When tetragonal VTlBa2O6 (I4/m) is calculated with DFT-PBEsol, the shear modulus (Hill average) is 41.89 GPa, the Young's modulus (Hill average) is 114.4 GPa, the elastic constant C11 is 223.1 GPa, the elastic constant C12 is 95.85 GPa and the elastic constant C13 is 105.3 GPa.

We ran DFT-PBEsol on In3AlP2Sb2 (Pmm2) and found that its shear modulus (Hill average) is 26.40 GPa, its Young's modulus (Hill average) is 68.39 GPa, its Poisson's ratio (Hill average) is 0.295, its Vickers hardness (empirical estimate) is 3.986 GPa, its longitudinal speed of sound in a polycrystal is 4.278 km/s and its transverse speed of sound in a polycrystal is 2.305 km/s.

We ran Stillinger-Weber (force field) on rhombohedral ordered Cd0.8Zn0.2S0.2Te0.8 (R3m) and found that its shear modulus (Hill average) is 22.48 GPa, its Young's modulus (Hill average) is 58.32 GPa, its elastic constant C11 is 82.00 GPa, its elastic constant C12 is 33.65 GPa, its elastic constant C13 is 29.85 GPa and its elastic constant C33 is 81.43 GPa.

We ran N12 on trigonal SrBa2As2 (P-3m1) and found that its shear modulus (Hill average) is 13.26 GPa, its Young's modulus (Hill average) is 34.83 GPa, its elastic constant C11 is 51.55 GPa, its elastic constant C12 is 29.20 GPa, its elastic constant C13 is 18.71 GPa and its elastic constant C33 is 45.80 GPa.

When tetragonal Ag2SrS2 (I4/mmm) is calculated with DFT-PBEsol, the shear modulus (Hill average) is 19.16 GPa, the Young's modulus (Hill average) is 52.64 GPa, the elastic constant C11 is 116.2 GPa, the elastic constant C12 is 49.10 GPa and the elastic constant C13 is 44.36 GPa.

We ran PET-OMAD-S (machine-learned potential) on Ag4Al (I4/m) and found that its shear modulus (Hill average) is 21.20 GPa, its Young's modulus (Hill average) is 59.79 GPa, its elastic constant C11 is 155.5 GPa, its elastic constant C12 is 69.84 GPa, its elastic constant C13 is 106.3 GPa and its elastic constant C33 is 123.2 GPa.

When hexagonal TiW4NbC6 (P-6m2) is calculated with PET-OMat-S (machine-learned potential), the shear modulus (Hill average) is 197.7 GPa, the Young's modulus (Hill average) is 493.2 GPa, the elastic constant C11 is 591.4 GPa, the elastic constant C12 is 177.7 GPa, the elastic constant C13 is 151.2 GPa and the elastic constant C33 is 803.6 GPa.

We ran DFT-r2SCAN on tetragonal ordered Mg0.5Cd0.5Se (P-4m2) and found that its shear modulus (Hill average) is 16.46 GPa, its Young's modulus (Hill average) is 44.59 GPa, its highest zone-centre vibration of the computed cell is 288.4 cm⁻¹, its energy of mixing from MgSe and CdSe in the F-43m structure is 1.663 meV/atom, its Poisson's ratio (Hill average) is 0.354 and its longitudinal speed of sound in a polycrystal is 4.051 km/s.